Simulation summary

Sn₂SSe₃ (Pmn2₁) / r²SCAN+D3(BJ) (remark: doubtful) / electron band mass 0.33 m₀
Bi2Sb2S3Te3 (Pm) / TASK / electron band mass 0.23 m₀
MgBrAt (C2/m) / LDA / electron band mass 0.19 m₀
W2Mo3S4Se6 (Cm) / r²SCAN+D3(BJ) (remark: doubtful) / electron band mass 0.70 m₀